DFT results

We ran HSE06 on a Ga vacancy with added 2 H near the interface of amorphous SiO2 on amorphous InGaZnO4 (2.6 Å from interface 1 on the amorphous InGaZnO4 side) (remark: one site in one model; a metastable level; includes a wider rearrangement of the stack; this method missed its lab check) and found that its (+3/+2) charge transition level above the VBM of amorphous InGaZnO4 is 1.39 eV. We ran r2SCAN on an O vacancy with added N near the interface of amorphous Al2O3 on amorphous InGaZnO4 (5.1 Å into the amorphous Al2O3 from interface 2) (remark: one site in one model; a metastable level in HSE06; includes a wider rearrangement of the stack; an unsure charge correction; the same calculation in HSE06 missed its lab check) and found that its (+4/+3) charge transition level above the VBM of amorphous InGaZnO4 is 1.01 eV.